Calculations on Mg5PdZn2 (I4/mcm, tetragonal) with DFT (r2SCAN) yield an electron occupation of the 4d subshell per palladium atom of 9.7, a palladium 4d band centre (filled states only, Fermi level at zero) of -3.03 eV, an electron occupation of the 3d subshell per zinc atom of 10 and a zinc 3d band centre (filled states only, Fermi level at zero) of -7.72 eV. Calculations on CaMg3Ga2 (Immm, orthorhombic) with DFT (r2SCAN) yield an elastic stiffness C44 of 24.8 GPa, an elastic stiffness C55 of 29.2 GPa and an elastic stiffness C66 of 42.5 GPa. Calculations on K2PbBe2F8 (R-3m, rhombohedral) with r²SCAN shifted to the HSE06 gap + spin-orbit coupling yield a long-wavelength refractive index of 1.54, a high-frequency dielectric constant ε_∞ of 2.36, an index of refraction at 589 nm of 1.55, a double refraction at long wavelengths of 0.013, an optical birefringence at 589 nm of 0.012 and an Abbe coefficient of 54. Calculations on Zr3Pd2Al7 (R-3m, rhombohedral) with DFT (r2SCAN) yield an elastic stiffness C11 of 253 GPa, an elastic stiffness C12 of 62.3 GPa, an elastic stiffness C13 of 75.1 GPa, an elastic stiffness C33 of 268 GPa, an elastic stiffness C44 of 82.3 GPa and an elastic stiffness C14 of -3.4 GPa.